Simulation summary

Compound & Space group & Functional & Total magnetic moment per atom [μ_B/atom] \\
\hline
orthorhombic NaSCN & Pnma, No. 62 & r2SCAN & 0.00 \\
monoclinic LaBiS$_{3}$ & P2$_{1}$/m, No. 11 & r2SCAN & 0.00 \\